Calculated properties

r2SCAN+rVV10 with HSE06 band edges gives R3̄m BaTiF₆ (112̄0) with a P6₃/mmc MoTe₂ (0001) overlayer a VBO (MoTe₂ − BaTiF₆) of 5.45 eV and a CBO (MoTe₂ − BaTiF₆) of 0.0170 eV.
r2SCAN+rVV10 with HSE06 band edges predicts that I4̄2d AgInTe₂ (110) with a P2₁/m HfSe₃ (001) overlayer has a VBO (HfSe₃ − AgInTe₂) of -0.324 eV and a CBO (HfSe₃ − AgInTe₂) of -0.294 eV.
r2SCAN+rVV10 with HSE06 band edges predicts that Pnma Sr₂Si (100) with a Pna2₁ ZnSiN₂ (010) overlayer has a VBO (ZnSiN₂ − Sr₂Si) of -2.06 eV and a CBO (ZnSiN₂ − Sr₂Si) of 2.03 eV.
r2SCAN+rVV10 with HSE06 band edges gives P6₃/mmc BN (0001) with a F4̄3m ZnS (110) overlayer a VBO (ZnS − BN) of 0.00735 eV and a CBO (ZnS − BN) of -2.11 eV.